Calculated properties

formula, symmetry, theory, mean atomic volume [Å3/atom]
PrAl2Si2, "P-3m1, No. 164", r²SCAN, 21.3